Simulation summary

crystal; space group; case; method; remark; energy of substitution [eV]
Hf4Ir3Cu intermetallic; I4/mmm, tetragonal; Ag(Ir) center (8-fold site), sublattice concentration 1/12; SOGGA; doubtful: it includes the strain energy of another functional's geometry; 2.14